thermal ALD of TaN on N-terminated ε-TaN(10-11) from TaF5, then (CH3)3CNH2 (doses: 10 Pa for 2 s then 100 Pa for 10 s, with 5 s purges) was studied in a mean-field microkinetic model on RPBE//rev-vdW-DF2 (worse than guessing on published processes) (remark: this model missed its lab check; the model lacks some of a nitride's states, so a lack of growth may be false; no growth of TaN; that may be false, as this functional puts deposition too far uphill), where its net N GPC at 100 °C equals 0.00 atoms/nm², its net Ta GPC at 100 °C equals 0.00 atoms/nm², its net N GPC at 200 °C equals 0.00 atoms/nm², its net Ta GPC at 200 °C equals 0.00 atoms/nm², its net N GPC at 300 °C equals 0.00 atoms/nm² and its net Ta GPC at 300 °C equals 0.00 atoms/nm².
Within a mean-field microkinetic model on RPBE//rev-vdW-DF2 (worse than guessing on published processes), thermal atomic layer deposition of TiN from TiBr$_4$ followed by N$_2$H$_4$ on the mixed N/Ti-terminated TiN(100) surface (doses: 10 Pa for 2 s then 100 Pa for 10 s, with 5 s purges) (remark: this model missed its lab check; the model lacks some of a nitride's states, so a lack of growth may be false; no growth of TiN; that may be false, as this functional puts deposition too far uphill) is found to have a net N GPC at 100 °C of 0.00 atoms/nm², a net Ti GPC at 100 °C of 0.00 atoms/nm², a net N GPC at 200 °C of 0.00 atoms/nm², a net Ti GPC at 200 °C of 0.00 atoms/nm², a net N GPC at 300 °C of 0.00 atoms/nm² and a net Ti GPC at 300 °C of 0.00 atoms/nm².